Computed values

Compound & Space group & System & Functional & Result \\
\hline
In3AuSb4 & I-42m & on the lattice of In3GaSb4 & r²SCAN & mean distance to the closest neighbouring atom 2.733 Å; ⟨d_NN⟩ (Au site, 4-fold coordination) 2.671 Å \\
GePtO4 & Cmmm & on the lattice of SnPtO4 & r²SCAN & mean distance to the closest neighbouring atom 2.012 Å; ⟨d_NN⟩ (Ge site, 6-fold coordination) 2.002 Å \\
Cd3S4Sr & P4/mmm & lattice fixed to that of SrCa3S4 & r²SCAN & mean distance to the closest neighbouring atom 2.751 Å; ⟨d_NN⟩ (Cd site, 6-fold coordination) 2.874 Å \\
Cl5Cs2ISn2 & Amm2 & (001) biaxial strain, ε_∥ = +2%, ε_⊥ = 0 & HSE06 & mean distance to the closest neighbouring atom 2.928 Å; shortest Cs–X distance (X in the first shell) 3.605 Å; maximum first-shell bond length around cesium 3.987 Å \\
alpha-MgCl2 & R-3m & +5.4% shear strain between [1-100] and [11-20] & HSE06+D3 & mean distance to the closest neighbouring atom 2.463 Å; shortest Mg–X distance (X in the first shell) 2.463 Å; maximum first-shell bond length around magnesium 2.536 Å \\
NO2SrV & Ima2 & lattice fixed to that of SrTaNO2 & r²SCAN & mean distance to the closest neighbouring atom 2.019 Å; ⟨d_NN⟩ (V site, 6-fold coordination) 2.030 Å \\
CdSn4Te5 & I4 & lattice fixed to that of Sn4GeTe5 & PBEsol & mean distance to the closest neighbouring atom 3.063 Å; ⟨d_NN⟩ (Cd site, 5-fold coordination) 3.049 Å \\
CuAsS2 & Pnma & on the lattice of CuSbS2 & r²SCAN & mean distance to the closest neighbouring atom 2.242 Å; ⟨d_NN⟩ (As site, 3-fold coordination) 2.372 Å \\
S3Se7SnW4 & P3m1 & lattice fixed to that of SnPt4S3Se7 & r2SCAN+rVV10 & mean distance to the closest neighbouring atom 2.559 Å; ⟨d_NN⟩ (W site, 6-fold coordination) 2.550 Å \\
AuCs3I2 & I4/mmm & lattice fixed to that of Rb3AuI2 & r²SCAN & mean distance to the closest neighbouring atom 3.561 Å; ⟨d_NN⟩ (Cs site, 6-fold coordination) 3.642 Å \\
AlNbTaTi & F-43m & lattice fixed to that of TiTaMoAl & r²SCAN & mean distance to the closest neighbouring atom 2.767 Å; ⟨d_NN⟩ (Nb site, 8-fold coordination) 2.767 Å \\
HfTa2W3 & Amm2 & lattice fixed to that of TiTa2W3 & r²SCAN & mean distance to the closest neighbouring atom 2.731 Å; ⟨d_NN⟩ (Hf site, 14-fold coordination) 2.987 Å \\